Calculations on (H3O)LiSO4 (#33) with HSE06 hybrid DFT yield a calculated least direct gap of 7.69 eV.

Calculations on Nb6I13F (#20) with HSE06 hybrid DFT yield a calculated least direct gap of 0.97 eV and a calculated band gap with spin-orbit coupling of 0.97 eV.

With DFT (PBEsol), we obtain for Na2Sn2(SO4)3 (#199) a calculated least direct gap of 4.14 eV.

Calculations on Ca2C3 (#12) with HSE06 hybrid DFT yield a calculated least direct gap of 2.00 eV.

With HSE06 hybrid DFT, we obtain for RaCO3 (radium carbonate) (#62) a calculated least direct gap of 6.29 eV.

With HSE06 hybrid DFT, we obtain for LuGaO3 (#185) a calculated least direct gap of 4.64 eV.

Calculations on Ba2Y(CO3)2F3 (#60) with HSE06 hybrid DFT yield a calculated least direct gap of 7.37 eV.

Calculations on CsK2BiO3 (P213) with HSE06 hybrid DFT yield a calculated least direct gap of 4.59 eV and a density of 4.77 g/cm³.

Calculations on CuGa2O2(PO4) (#5) with HSE06 hybrid DFT yield a calculated least direct gap of 3.59 eV, a calculated band gap with spin-orbit coupling of 3.33 eV, a density of 3.79 g/cm³ and an energy above competing phases of 74 meV/atom.

Calculations on Ge2MoN4 (#160) with HSE06 hybrid DFT yield a calculated least direct gap of 2.05 eV and a calculated band gap with spin-orbit coupling of 1.28 eV.

With HSEsol, we obtain for AuInSe2 (#121) a calculated least direct gap of 2.68 eV, a calculated band gap with spin-orbit coupling of 2.34 eV, a density of 6.97 g/cm³ and an energy above competing phases of -11 meV/atom.

With HSE06 hybrid DFT, we obtain for Be(NO3)2 (#122) a calculated least direct gap of 5.87 eV.